With MACE-MPA-0 (machine-learned potential), we obtain for Ag2CdO4 (I41/a) a ΔEf of -0.45 eV atom⁻¹.
With LDA+SOC, we obtain for ordered NpAs0.75P0.25 (Im-3m) a density of states within about 0.4 eV of the Fermi energy of 2.442 states/eV per atom, a largest single-site spin moment (m_max) of 3.181 μB and a maximum absolute m_orb over all atomic sites of 2.545 μB.
With r²SCAN, we obtain for a neutral missing Ti atom in Sb3Ti2Zn (P-4m2) (supercell of 24 atoms) a density of states within about 0.4 eV of the Fermi energy of 0.634 states/eV per atom.
Calculations on a Ge-on-S substitution (site 2 of 3) in titanium trisulphide (TiS3) (P2_1/m) (1 of 24 replaced) with rVV10 yield an energy of substitution of 1.34 eV.
Calculations on a N-on-Ge substitution in Ba4GeI2Te (P2/m) (1 of 4 replaced) with GGA-PBEsol yield an energy of substitution of 0.28 eV.
Calculations on a (001)-oriented film of MgPtSc (ca. 8 Å thick, in the ordered crystal's own setting, outermost Sc sites occupied by Hf) with r²SCAN yield a density of states within about 0.2 eV of the Fermi energy of 0.737 states/eV per atom.
Calculations on Cl6KRe (Fm-3m) with SevenNet-0 (machine-learned potential) yield an incompressibility of 8 GPa.
Calculations on the (001) surface plane of calcium metavanadate (CaV2O6) (C2/c) (thickness t = 11.1 Å) with r²SCAN yield a specific surface energy of 0.63 J/m^2.
With PET-OMat-S (machine-learned potential), we obtain for a Fe-on-Cu substitution in Ag2CuSe4Sn (I-4) (1 of 4 replaced) an energy of substitution of -0.15 eV.
With r²SCAN, we obtain for a neutral missing Ti atom in Al3RuTi2 (P6_3/mmc) (supercell of 36 atoms) a density of states within about 0.4 eV of the Fermi energy of 0.759 states/eV per atom.
With r2SCAN+rVV10, we obtain for AgAuBaSe4Sn (C2) a calculated maximum bandgap in the neighbourhood of the Fermi energy of 0.496 eV and a calculated ε(lowest unoccupied) − ε(highest occupied) of 0.496 eV.
With r²SCAN, we obtain for a neutral O vacancy (site 1 of 4) in AlSeO4F (P-1) (28-atom cell) a calculated maximum bandgap in the neighbourhood of the Fermi energy of 3.784 eV and a calculated ε(lowest unoccupied) − ε(highest occupied) of 3.784 eV.
With GGA-PBEsol, we obtain for a (110)-oriented film of Ga3RhSc4 (thickness t ≈ 9 Å) a vacuum work function of 3.88 eV.
Calculations on a neutral missing Ni atom in MoNi3Pt3 (P6_3/m) (28-atom cell, chemical potentials of the pure elements) with GGA-PBEsol yield a defect formation energy of 1.50 eV.
With r²SCAN, we obtain for the (110) surface of Al2CO (I-42d) (6.2 Å film) an ionisation energy of 5.43 eV.
With optB88-vdW, we obtain for Ga2Ir2MgSc (P-3m1) a calculated E_gap of 0.00 eV.
With DD-RSH-CAM, we obtain for AgBaS2SeY (Cmcm) a calculated maximum bandgap in the neighbourhood of the Fermi energy of 2.861 eV and a calculated ε(lowest unoccupied) − ε(highest occupied) of 2.861 eV.
Calculations on the (110) surface plane of orthorhombic PdSn (thickness t = 9.9 Å) with rev-vdW-DF2 yield a calculated E_gap of 0.00 eV. Experimentally, bulk PdSn (B31, Pnma) has a band gap of 0 eV (a metal, no gap).
With DFT-LDA, we obtain for the (111) surface plane of L12 Rh3Ti (thickness t = 6.6 Å) a density of states within about 0.2 eV of the Fermi energy of 1.283 states/eV per atom.
With GGA-PBEsol, we obtain for the (110) surface plane of Ag3CoZn4 (P4/mmm) (thickness t = 10.1 Å) a density of states within about 0.2 eV of the Fermi energy of 0.501 states/eV per atom.
With B3LYP, we obtain for a neutral O interstitial in In6GaN7 (Imm2) (28-atom cell) a calculated maximum bandgap in the neighbourhood of the Fermi energy of 1.093 eV and a calculated ε(lowest unoccupied) − ε(highest occupied) of 1.093 eV.
Calculations on a Cd-on-Ti substitution in 1T-titanium(IV) selenide (P-3m1) (1 of 9 replaced) with rev-vdW-DF2 yield a density of states within about 0.4 eV of the Fermi energy of 0.358 states/eV per atom.
Calculations on alpha-copper(I) gallium oxide with r²SCAN yield a ΔEf of -1.51 eV atom⁻¹.
Calculations on the (110) surface of MgSc2Co (P4/mmm) (6.6 Å film) with r²SCAN yield an electron spin polarization in an energy window around EF of -12.72 % and a largest single-site spin moment (m_max) of 1.210 μB.